Calculations on Na2TlBiIBr5 [P1] with vdW-DF-C09 (remark: doubtful: it includes the strain energy of another functional's geometry) yield an energy relative to the composition-weighted average of Na<sub>2</sub>TlBiI<sub>6</sub> and Na<sub>2</sub>TlBiBr<sub>6</sub> in their R3 forms of 5.269 meV per atom.